Computed values

Formula & Space group & Functional & Result \\
\hline
Bi1 N3 O9 & P2$_1$/c, #14 & r²SCAN+rVV10 & mean Bader basin volume (Bi) 16.3 Å³; mean Bader basin volume (N) 5.8 Å³; mean Bader basin volume (O) 14.6 Å³ \\
Al2 Eu1 Ga2 & I4/mmm, #139 & r2SCAN & mean Bader basin volume (Eu) 20.4 Å³; mean Bader basin volume (Ga) 27.1 Å³; mean Bader basin volume (Al) 12.5 Å³ \\
Ge1 Na4 O6 Pd1 & C2, #5 & r2SCAN & mean Bader basin volume (Na) 7.5 Å³; mean Bader basin volume (Pd) 11.6 Å³; mean Bader basin volume (Ge) 6.5 Å³; mean Bader basin volume (O) 13.4 Å³ \\
Sc12Ni6Au & Im-3 & r2SCAN & mean Bader basin volume (Sc) 13.7 Å³; mean Bader basin volume (Ni) 23.8 Å³; mean Bader basin volume (Au) 40.4 Å³ \\
Ga1 Ni3 Ta2 & P6$_3$/mmc, #194 & r2SCAN & mean Bader basin volume (Ta) 14.9 Å³; mean Bader basin volume (Ni) 12.3 Å³; mean Bader basin volume (Ga) 12.6 Å³ \\
Ce1 O1 Te2 V1 & C2/m, #12 & r2SCAN & mean Bader basin volume (Ce) 19.3 Å³; mean Bader basin volume (V) 11.9 Å³; mean Bader basin volume (O) 12.7 Å³; mean Bader basin volume (Te) 34.6 Å³ \\
Cr2 Mn1 Rb2 Se6 & C2/m, #12 & r²SCAN+rVV10 & mean Bader basin volume (Rb) 28.0 Å³; mean Bader basin volume (Mn) 10.5 Å³; mean Bader basin volume (Cr) 10.7 Å³; mean Bader basin volume (Se) 31.2 Å³ \\
D019 Mg$_3$Sn & - & r2SCAN & mean Bader basin volume (Mg) 11.2 Å³; mean Bader basin volume (Sn) 55.0 Å³ \\
MgZnAl4 & Pmmm & r2SCAN & mean Bader basin volume (Mg) 6.3 Å³; mean Bader basin volume (Zn) 17.5 Å³; mean Bader basin volume (Al) 19.2 Å³ \\
Cs$_{3}$Rb$_{2}$KAs$_{2}$ & P3m1 & r²SCAN+rVV10 & mean Bader basin volume (Cs) 43.4 Å³; mean Bader basin volume (Rb) 34.2 Å³; mean Bader basin volume (K) 27.3 Å³; mean Bader basin volume (As) 59.7 Å³ \\
Na2RaU2O7 & I4/mmm & r²SCAN+U & mean Bader basin volume (Na) 8.8 Å³; mean Bader basin volume (Ra) 25.8 Å³; mean Bader basin volume (U) 15.7 Å³; mean Bader basin volume (O) 16.8 Å³ \\
Ga1 O2 Pd1 & R-3m, #166 & r2SCAN & mean Bader basin volume (Pd) 17.0 Å³; mean Bader basin volume (Ga) 6.8 Å³; mean Bader basin volume (O) 10.7 Å³ \\
Pd1 Pt1 Sc1 Sn1 & F-43m, #216 & r2SCAN & mean Bader basin volume (Sc) 10.2 Å³; mean Bader basin volume (Pd) 19.0 Å³; mean Bader basin volume (Pt) 23.1 Å³; mean Bader basin volume (Sn) 17.9 Å³ \\
Ba2 Mg3 Pt2 & C2/m, #12 & r2SCAN & mean Bader basin volume (Ba) 30.2 Å³; mean Bader basin volume (Mg) 12.5 Å³; mean Bader basin volume (Pt) 44.1 Å³ \\
GeV4Se4S4 & F-43m & r2SCAN & mean Bader basin volume (Ge) 16.5 Å³; mean Bader basin volume (V) 9.8 Å³; mean Bader basin volume (Se) 25.9 Å³; mean Bader basin volume (S) 25.5 Å³ \\
Sn3 Zr5 & P6$_3$/mcm, #193 & r2SCAN & mean Bader basin volume (Zr) 18.5 Å³; mean Bader basin volume (Sn) 30.0 Å³ \\
Ca1 O8 Pu1 V2 & I-4m2, #119 & r²SCAN+U & mean Bader basin volume (Ca) 11.2 Å³; mean Bader basin volume (Pu) 15.4 Å³; mean Bader basin volume (V) 7.5 Å³; mean Bader basin volume (O) 15.2 Å³ \\
Sb4 Ta1 V4 & I4/m, #87 & r2SCAN & mean Bader basin volume (Ta) 17.6 Å³; mean Bader basin volume (V) 12.2 Å³; mean Bader basin volume (Sb) 28.2 Å³ \\
K2 S1 Se2 V1 & P-1, #2 & r²SCAN+rVV10 & mean Bader basin volume (K) 21.9 Å³; mean Bader basin volume (V) 10.8 Å³; mean Bader basin volume (Se) 43.5 Å³; mean Bader basin volume (S) 32.4 Å³ \\
Cd1 O1 & P6$_3$/mmc, #194 & r2SCAN & mean Bader basin volume (Cd) 16.5 Å³; mean Bader basin volume (O) 14.1 Å³ \\
LiScPtIn & F-43m & r2SCAN & mean Bader basin volume (Li) 3.5 Å³; mean Bader basin volume (Sc) 11.7 Å³; mean Bader basin volume (Pt) 30.8 Å³; mean Bader basin volume (In) 23.3 Å³ \\
Ho5 Ni1 Sb2 & Pnma, #62 & r²SCAN+rVV10 & mean Bader basin volume (Ho) 19.8 Å³; mean Bader basin volume (Ni) 29.0 Å³; mean Bader basin volume (Sb) 37.9 Å³ \\
Ca3 Na2 O6 Pb1 & C2/m, #12 & r2SCAN & mean Bader basin volume (Na) 7.8 Å³; mean Bader basin volume (Ca) 11.5 Å³; mean Bader basin volume (Pb) 14.9 Å³; mean Bader basin volume (O) 15.7 Å³ \\
Ca1 Ge1 Si1 & P2/m, #10 & r2SCAN & mean Bader basin volume (Ca) 14.8 Å³; mean Bader basin volume (Ge) 28.1 Å³; mean Bader basin volume (Si) 26.5 Å³ \\